Simulation summary

Compound, System, Theory, Remark, IR intensity per cell from the dynamic dipole normal to the surface [km/mol]
amorphous SiO2 slab bearing 4.1 OH per square nanometer of surface, "band of the C-C stretch of CH3 bonded to C (mixed with the C-C stretch of CH2 bonded to C and Si; one mode per cell) at the reacting site after the step O-H* + Si(nPr)(OMe)3 → O-Si(nPr)(OMe)2* + MeOH, computational cell 1.5 nm² in area", PBEsol, "not checked against measurements; one small patch, and a learned potential made the glass; another conformer than in r2SCAN+rVV10; the product may have lower forms", 1.2
β-Si3N4(0001) with 6.0 NH2 and 6.0 NH per nm², "band of the twist of NH2 bonded to two Si (mixed with the Mo-N stretch of N bonded to Mo and Si; one mode per cell) at the reacting site after the step N-MoF5* + NH3 → N-MoF4(NH2)* + HF (earlier: MoF6 binds at N-H and loses F as HF; one surface proton had also moved), 1.5 nm² cell", rev-vdW-DF2, not checked against measurements; the product may have lower forms, 11